First-principles data

## Al on Hf's site in a stack of monoclinic HfO2(010) between TiN(001) electrodes with 3.7 more O per nm², 8.4 Å from the electrode's outer plane at interface 1, in the monoclinic HfO2, at a site bonded to 7 O, 9.4×10¹³ per cm²
HSE06 results
remark: one site in one model
charge state at the electrode Fermi level: -1 e
number of electrons donated to the metal gate by the defect, Bader partitioning: -0.46
nearest-neighbour distance of the Al atom (Al–O): 1.870 angstrom
Q_Bader(Al): 2.59 e